Calculated properties

Crystal	Space group	System	Theory	Remark	Result
Mg3SnS2Te2	No. 156	at 6 GPa	PET-OMat-S (machine-learned potential)	-	minimum optical phonon frequency ω_min at the Γ point (imaginary modes negative) -43.13 cm-1
MgRh2O6	P-31m	-	MACE-MPA-0 (machine-learned potential)	-	minimum optical phonon frequency ω_min at the Γ point (imaginary modes negative) 130.8 cm-1
Nb2W3Mo4	No. 164	+0.5% biaxial strain in the (0001) plane	GGA-PBEsol	-	minimum optical phonon frequency ω_min at the Γ point (imaginary modes negative) 117.9 cm-1
Sc2HfP2	Immm	-	r²SCAN	-	minimum optical phonon frequency ω_min at the Γ point (imaginary modes negative) 53.84 cm-1
Cs2NaScH6	Fm-3m	-	PET-MAD-S 1.6+D3(BJ) (machine-learned potential)	-	minimum optical phonon frequency ω_min at the Γ point (imaginary modes negative) 87.11 cm-1
HfPt5	Cmmm	-	r²SCAN	-	minimum optical phonon frequency ω_min at the Γ point (imaginary modes negative) 90.94 cm-1
MnCrB2	Amm2	on the lattice of WCrB2	HSE	doubtful: the cells may be in different spin or electronic states, so their differences needn't come from the stated change	minimum optical phonon frequency ω_min at the Γ point (imaginary modes negative) 215.0 cm-1
3R-TaS2	-	-	rVV10	-	minimum optical phonon frequency ω_min at the Γ point (imaginary modes negative) 215.2 cm-1
TiNH	No. 216	-	r²SCAN	doubtful	minimum optical phonon frequency ω_min at the Γ point (imaginary modes negative) -60.81 cm-1
MgHg3S2Te2	Pm	+1.6% biaxial strain in the (001) plane, other dimensions held	GGA-PBEsol	-	minimum optical phonon frequency ω_min at the Γ point (imaginary modes negative) 18.54 cm-1
Al2CO	No. 166	+2.25% biaxial strain in the (10-10) plane	GGA-PBEsol	-	minimum optical phonon frequency ω_min at the Γ point (imaginary modes negative) 139.2 cm-1; mean κ_lat (T = 300 K) 9.388 W/mK; basal-plane (⊥ c) lattice thermal conductivity at room temperature 10.11 W/mK; c-axis phonon thermal conductivity κ_ph at room temperature 7.945 W/mK; Tr(κ_L)/3 at room temperature with zero isotopic mass variance 9.396 W/mK
GeSi7C2	No. 160	-1% biaxial strain in the (0001) plane	PET-MAD-S 1.6 (machine-learned potential)	-	minimum optical phonon frequency ω_min at the Γ point (imaginary modes negative) 81.70 cm-1
KRhTe2	No. 166	-	PET-OMat-S (machine-learned potential)	-	minimum optical phonon frequency ω_min at the Γ point (imaginary modes negative) 75.92 cm-1; mean κ_lat (T = 300 K) 2.782 W/mK; basal-plane (⊥ c) lattice thermal conductivity at room temperature 3.584 W/mK; c-axis phonon thermal conductivity κ_ph at room temperature 1.177 W/mK; Tr(κ_L)/3 at room temperature with zero isotopic mass variance 2.809 W/mK
AgCuIn2Se4	I-4	-	r²SCAN	-	minimum optical phonon frequency ω_min at the Γ point (imaginary modes negative) 38.52 cm-1
CuAgZnGeS4	No. 82	-	r²SCAN	-	minimum optical phonon frequency ω_min at the Γ point (imaginary modes negative) 57.84 cm-1
NiCd2Zn3O6	No. 146	-	r²SCAN	-	minimum optical phonon frequency ω_min at the Γ point (imaginary modes negative) 63.63 cm-1